Calculated properties

| Formula | Space group | Case | Functional | Remark | Result |
|---|---|---|---|---|---|
| CaLi₂Ge | Fm3̄m | neutral Li self-interstitial (Liᵢ), periodic cell with 64 atoms | HLE16 | - | computed gap between the highest occupied and lowest unoccupied levels 0.000 eV |
| strontium selenite(100) slab | Pnma | 12.5 Å slab | vdW-DF-cx | - | computed E_gap 3.85 eV |
| OsRb₂O₄(101) slab | I4̄2m | 10.2 Å slab | HSE06 | - | ionization potential (IP) 5.04 eV |
| Nb₂TiZr₃Sc₂C₈ | C2/m | - | HSE06 | - | volume 11.9 Å3/atom |
| ZrSnSe4 | - | Sc substituting for Zr in a sheet, 1 in 4 | HSE06 | - | computed maximum gap around the Fermi energy 1.157 eV; computed gap between the highest occupied and lowest unoccupied levels 0.000 eV |
| HgCd₅Te₆ | P31m | - | HSE06 | doubtful: it includes the strain energy of another functional's geometry | ΔE_mix vs. P63mc HgTe and P63mc CdTe 1.477 meV/atom |
| MgCs₃H₅ | I4/mcm | Bi replacing Mg (BiMg), on 1 of 4 sublattice sites | PBEsol | - | substitution energy E_sub 2.67 eV |
| A15 Nb3Al | Pm-3n | Pb substituting for Nb, 1 in 24 | HSE06 | - | density of states N(E) averaged over approximately E_F ± 0.4 eV 0.736 states/eV per atom |
| AlSnO3 | P-31m | (11-20) surface, 5.0 Å film | HISS | - | electron affinity χ 3.54 eV |
| ZnSb₂ | P2₁/c | - | r2SCAN | - | enthalpy of formation -0.09 eV per atom |
| Mg2CaZnO4 | Pmm2 | - | r2SCAN | - | volume 10.6 Å3/atom |
| W2Mo2STe7 | P3m1 | neutral Te vacancy (site 3 of 7), 36-atom cell, from the pure elements | SOGGA | doubtful: it includes the strain energy of another functional's geometry | E_form 2.89 eV |
| WNb₃Se₈ | Cm | - | r2SCAN+D3(BJ) | - | computed E_gap 0.00 eV |
| ZnCd₂MgSe₄(112̄0) slab | P3m1 | 8.4 Å slab | HISS | - | computed minimum direct energy gap 3.189 eV |
| Hf5ZrC3N3 | P3m1 | Mo substituting for Hf (site 3 of 5), 1 in 15 | r2SCAN+SOC | - | density of states N(E) averaged over approximately E_F ± 0.4 eV 0.217 states/eV per atom |
| IrRu₅ | P6̄2m | neutral antisite Ru on the Ir sublattice (RuIr), periodic cell with 36 atoms | r2SCAN | - | average displacement of first-nearest-neighbor atoms away from the defect site -0.011 Å; maximum host-atom displacement 0.011 Å |
| ZnCdMgSe₃ | Cm | - | r2SCAN-L | - | computed maximum gap around the Fermi energy 1.711 eV; computed gap between the highest occupied and lowest unoccupied levels 1.711 eV |
| Ni₃PdPt₂ | C2 | - | vdW-DF-cx | - | density of states N(E) averaged over approximately E_F ± 0.4 eV 1.534 states/eV per atom; degree of spin polarisation around E_F -42.96 %; maximum local spin moment 0.753 μB |
| Ti₂TaO₆ | P4₂/mnm | - | PBEsol+DMFT | - | maximum dynamically screened moment of a d shell in the paramagnetic state 0.340 μB; largest unscreened (instantaneous) d-shell local moment 1.234 μB; mass enhancement m*/m 1.578 |
| UPS | P4/nmm | (100) surface, 9.3 Å film | PBEsol+SOC | doubtful | surface energy σ 1.47 J m⁻² |
| CuO₂Br | - | (112̄0) thin film, slab thickness of about 9 Å, surface indexed in the ordered cell | r2SCAN | - | net magnetic moment μ 0.25 Bohr magnetons per atom |
| AuPS₂ | Pm | - | r2SCAN+D3(BJ) | - | average electron effective mass 0.35 m₀ |
| In₃AgTi₁₂ | P4/mmm | Pb replacing In (PbIn) (site 2 of 2), on 1 of 6 sublattice sites | SOGGA11 | doubtful: it includes the strain energy of another functional's geometry | substitution energy E_sub -0.13 eV |
| NaKPH(112̄0) slab | P3m1 | 14.9 Å slab | HSE06 | - | film thickness measured between the outermost atomic centers 13.45 Å; minimum atomic pair distance r_min 1.434 Å |
| BiHg₇O₈ | Cm | dopants close together | HSE06+D3(BJ) | doubtful: it includes the strain energy of another functional's geometry | binding energy E_b of the defect pair (negative for attraction) -1.215 eV |
| Al₂Mg₂Se₅ | P3̄m1 | Sn replacing Al (SnAl), on 1 of 8 sublattice sites | r2SCAN | doubtful: it includes the strain energy of another functional's geometry | substitution energy E_sub 2.40 eV |
| Al₃Ag | Pmmn | - | r2SCAN | - | computed E_gap 0.00 eV |
| Y3Au2Zn3 | - | (010) film, about 10 Å thick (on the ordered crystal's own axes) | r2SCAN | - | density of states N(E) averaged over approximately E_F ± 0.2 eV 0.776 states/eV per atom |
| NiRuScSi₂(100) slab | I4̄m2 | 7.7 Å slab | HSE12s | - | work function Φ 4.49 eV |
| antiperovskite tetracobalt nitride | - | Zn replacing Co (ZnCo) (12-fold site), on 1 of 32 sublattice sites | PBEsol+DMFT | - | maximum dynamically screened moment of a d shell in the paramagnetic state 1.742 μB; largest unscreened (instantaneous) d-shell local moment 1.919 μB |
| InGeGaTe₃ | P3m1 | Si replacing Ga (SiGa), on 1 of 4 sublattice sites | r2SCAN-L | doubtful | density of states N(E) averaged over approximately E_F ± 0.4 eV 0.346 states/eV per atom |
| MnAuAg | I4mm | - | MS-PBEl | doubtful: it includes the strain energy of another functional's geometry | enthalpy of formation -0.17 eV per atom |